Simulation summary

Tl₄O₃ (space group P2₁/m, #11) was studied in r2SCAN+rVV10, where its C44 equals 11.4 GPa, its C55 equals 13.6 GPa, its C66 equals 21.7 GPa, its C15 equals 0.0 GPa, its C25 equals 0.3 GPa and its C35 equals -0.9 GPa.
Within DFT-r2SCAN, Zr3Rh2IrAl3 (space group P-62m) is found to have a C11 of 225 GPa, a C12 of 115 GPa, a C13 of 157 GPa, a C33 of 173 GPa and a C44 of 72.1 GPa.
Sc₄SnO (space group C2/c, #15) was studied in DFT-r2SCAN, where its C44 equals 55.3 GPa, its C55 equals 51.3 GPa, its C66 equals 47.5 GPa, its C15 equals -4.7 GPa, its C25 equals 8.2 GPa and its C35 equals -4.2 GPa.
SrRh₂P₂ (space group P3₂21, #154) was studied in DFT-r2SCAN, where its C11 equals 184 GPa, its C12 equals 99.4 GPa, its C13 equals 83.1 GPa, its C33 equals 215 GPa, its C44 equals 68.1 GPa and its C14 equals 7.0 GPa.
Within DFT-r2SCAN, CaAu₂(SO₄)₄ (space group C2/m, #12) is found to have a C46 of 2.4 GPa.
Ca₃Zr₃WN₈ (space group R-3m, #166) was studied in DFT-r2SCAN, where its C11 equals 385 GPa, its C12 equals 91.6 GPa, its C13 equals 66.2 GPa, its C33 equals 302 GPa, its C44 equals 96.6 GPa and its C14 equals -5.2 GPa.
Ta₅W₄ (space group I4/mmm, #139) was studied in DFT-r2SCAN, where its C11 equals 363 GPa, its C12 equals 190 GPa, its C13 equals 183 GPa, its C33 equals 371 GPa, its C44 equals 62.8 GPa and its C66 equals 64.9 GPa.
Within DFT-r2SCAN, Rb₃PO₄ (rubidium phosphate) (space group Pnma, #62) is found to have a C11 of 60.0 GPa, a C12 of 27.3 GPa, a C13 of 31.3 GPa, a C22 of 56.1 GPa, a C23 of 26.4 GPa and a C33 of 55.0 GPa.
Ti₃C₂As (space group P6₃/mmc, #194) was studied in DFT-r2SCAN, where its C11 equals 295 GPa, its C12 equals 173 GPa, its C13 equals 141 GPa, its C33 equals 331 GPa and its C44 equals 165 GPa.
Within r2SCAN+rVV10, C₄H₆CdO₂S₄ (space group C2/c, #15) is found to have a C11 of 40.7 GPa, a C12 of 15.6 GPa, a C13 of 9.5 GPa, a C22 of 29.7 GPa, a C23 of 7.2 GPa and a C33 of 27.6 GPa.
CaLaNiIr (space group Amm2, #38) was studied in DFT-r2SCAN, where its C44 equals 32.1 GPa, its C55 equals 31.5 GPa and its C66 equals 19.9 GPa.
Within r2SCAN+rVV10, Cs₂S₅ (dicesium pentasulfide) (space group P2₁2₁2₁, #19) is found to have a C44 of 4.0 GPa, a C55 of 4.7 GPa and a C66 of 7.3 GPa.
Y₂RhSi₂ (space group C2/m, #12) was studied in DFT-r2SCAN, where its C46 equals -0.7 GPa.
Cu2GeTe3 (space group Cc) was studied in r2SCAN+rVV10, where its C46 equals -7.7 GPa.
BaSrBiSbO₆ (space group P-1, #2) was studied in DFT-r2SCAN, where its C11 equals 210 GPa, its C12 equals 109 GPa, its C13 equals 93.7 GPa, its C22 equals 206 GPa, its C23 equals 77.6 GPa and its C33 equals 222 GPa.
Zn₂MnSbO₆ (space group P1, #1) was studied in r2SCAN+U, where its C24 equals 25.8 GPa, its C25 equals -5.4 GPa, its C26 equals 9.7 GPa, its C34 equals 27.8 GPa, its C35 equals -12.5 GPa and its C36 equals 1.1 GPa.